First-principles data

V3W (P4/mmm) / WC / density of states within about 0.2 eV of the Fermi level 1.391 states/eV per atom / mean Fermi velocity 3.968 10⁵ m/s
TiTa2Mo (P4/mmm) / N12 / calculated band gap 0.00 eV
MgSe2 (R-3m), +3.6% biaxial strain in the (0001) plane / DFT-HSE06 / lattice constant a 4.335 Å / lattice constant c 14.51 Å / density 3.844 g/cm³ / mean distance to the nearest neighbour 2.511 Å / shortest distance from Se to its first shell of neighbours 2.372 Å / longest distance from Se to its first shell of neighbours 2.372 Å
SrPtP (P-6m2) / DFT-r2SCAN / density of states within about 0.2 eV of the Fermi level 0.389 states/eV per atom / mean Fermi velocity 7.091 10⁵ m/s